Calculated properties

| Compound | Symmetry | Case | Functional | Unit-cell parameter a [Å] | Lattice constant c [Å] | Average nearest-neighbor distance at the 12-coordinate dopant site [Å] | ΔV_atom/V_atom [%] |
|---|---|---|---|---|---|---|---|
| NiPt2Fe | P4/mmm, tetragonal | Mn incorporated on the Fe sublattice, 12.5% Mn | PBE | 3.867 | 3.688 | 2.710 | 0.289 |